gallium nitride, oxygen interstitial (O_i), charge -1, spin 1/2, about Cs symmetry, nucleus: Ga with 4 N at 1.95 to 1.99 Å, 4.31 Å from the atom with the most spin, mean of 2 alike / DD-PBE0 on HSE06 geometries (remark: this charge is never the stable one) / quadrupole coupling eQVzz/h of ⁶⁹Ga: 12.9 MHz / net spin on the atom (in its Voronoi cell): 0.002 electrons